Computed values

With DFT (LDA), we obtain for GaAl2As3 in #44 (-3.6% strain along the [100] axis, no transverse cell relaxation) a calculated band gap of 1.0 eV.

Calculations on Ga3AlAs4 in Amm2 (-3% uniaxial strain along [001]) with DFT-PBE yield a me* of 0.03 mₑ.

With DFT-PBE, we obtain for NaAgPdH4 in I-4m2 an average volume per atom of 12 Å3/atom.

With DFT-PBE, we obtain for CuPt-ordered GaAs0.5Sb0.5 an average volume per atom of 27 Å3/atom.

With MACE-MPA-0 (machine-learned potential), we obtain for CaMgCuO3 in #44 an average volume per atom of 12 Å3/atom.

Calculations on tungsten trisulfide in #221 (+1.2% isotropic strain within the (111) plane) with DFT-PBEsol yield an average volume per atom of 25 Å3/atom.

Calculations on MnCoNi2 in F-43m with DFT-PBE yield a magnetic moment per atom of 1.5 μ_B/atom.

Calculations on LaLuO3 in P3m1 (+1.5% uniaxial strain along [11-20], other dimensions held) with DFT-PBEsol yield an axial stress under uniaxial loading (tensile positive) of 3.289 GPa.